Cs₂NbBr₆ (C2/m, #12) | r²SCAN | average distance from the Cs site to its 5 nearest neighbors 3.837 Å